Computed values

Formula  Method  Remark  Minimum adatom–Si distance at the TS of the lowest-barrier hop [Å]  Saddle-point height over the outermost atom of the clean surface, lowest-energy hopping path [Å]  Atoms-in-molecules (AIM) charge at the saddle point of the minimum-barrier hop [e]  Magnitude of the adatom's Hirshfeld magnetic moment (spin only) at the easiest hop's transition state [μ_B]
one Sb atom adsorbed on bare NiSi(010) (Pnma, b < a and b < c)  r²SCAN+rVV10  probably depends on the cell's size; the thin slab distorts; the surface is metastable, as it has a lower form  2.54  1.95  -0.04  0.00